Computed values

(10-10)-oriented Ca₃PdIn₃Sn₂ surface in #189, 6.5 Å film; rev-vdW-DF2; work function 3.68 eV
(11-20)-oriented Hf₂VCN₂ surface in #156, 9.4 Å film; r2SCAN; mean distance to the nearest neighbour 2.066 Å; distance between the film's outermost nuclei 7.883 Å; shortest distance between two atoms 1.848 Å
Na₂AgCl₃ in #139; WC (remark: doubtful: it includes the strain energy of another functional's geometry); formation energy -1.35 eV per atom
Mg₂FeCo₃ in #166, Co_{Fe} (q = 0), 24-atom cell, from the pure elements; PBEsol; formation energy -0.10 eV
MoB, (100) slab, about 8 Å thick; optB86b-vdW; calculated band gap 0.00 eV
TaNb2Ge2 in P4/mbm, In substituting for Ge, 1 in 12; PBEsol; density of states within about 0.4 eV of the Fermi level 0.536 states/eV per atom
MoPt5 in Cmmm, (010) surface, 5.9 Å film; r2SCAN; surface energy 1.81 J/m²
Sr₃Ta₂TiO₉ in #164, N_{O} (next to 2 Ta), 11.1% N; HSE06; density of states within about 0.4 eV of the Fermi level 0.158 states/eV per atom
K2SiH6 in P-3m1; MS1 (remark: doubtful: it includes the strain energy of another functional's geometry); formation energy -0.25 eV per atom
(11-20)-oriented TaWN₂ surface in #156, 7.5 Å film; MACE-MPA-0 (machine-learned potential) (remark: doubtful: the cells may differ in a second way, such as a distortion that only some of them made, so their differences needn't come from the stated change); surface energy 1.09 J/m²
Bi4Ta2O11 in P-1, Hf substituting for Ta (site 1 of 2), 1 in 4; PBEsol (remark: doubtful: the cell isn't fully relaxed); net spin moment of the cell 1 μB; largest spin moment on one atom 0.158 μB
(100)-oriented Fr₂NbSeBr₅ surface in #107, 15.1 Å film; TM (remark: doubtful: it includes the strain energy of another functional's geometry); surface energy 0.12 J/m²
(110)-oriented USb surface in #221, 13.0 Å film; r2SCAN; work function 3.92 eV
Ti₆InBi in #200, v_{In} (q = 0), 32-atom cell, from the pure elements; SevenNet-l3i5 (machine-learned potential); formation energy 2.62 eV
(0001)-oriented MnPt₃Sb₈ surface in #148, 11.1 Å film; HSE06 (remark: not the ground state; doubtful: it includes the strain energy of another functional's geometry); surface energy 1.07 J/m²
MoRh₄ in #139; r2SCAN; volume 14.1 Å³ per atom
GaAl₃B₄CN₇ in #1, middle pair; LDA (remark: doubtful: it includes the strain energy of another functional's geometry); interaction energy of the pair (negative for attraction) -2.955 eV
Cd₃HgZnS₅ in #1, Ga_{Cd} (site 1 of 3), 1 in 9; r2SCAN+SOC; substitution energy 0.84 eV
K₄AgCl₅ in #79; N12-SX; calculated band gap 4.39 eV
(101)-oriented Pb₂SSe surface in #129, 12.3 Å film; HSE06; electron affinity 3.61 eV
Mg2WPd9 in P4/mmm, neutral Mg vacancy, 48-atom cell, from the pure elements; PET-OMAD-S (machine-learned potential); formation energy 3.23 eV
hexagonal Mg₃BN₃, Ge_{N} (4-fold site), 1 in 18; LDA; calculated widest gap near the Fermi level 0.466 eV; calculated gap between filled and empty levels 0.000 eV
(110)-oriented Ti₂NbCN₂ surface in #139, 8.6 Å film; HSE06; calculated band gap 0.00 eV
SrRh2Sn2 in P4/nmm, neutral Sr vacancy, 30-atom cell, from the pure elements; SOGGA (remark: doubtful: it includes the strain energy of another functional's geometry); formation energy 3.76 eV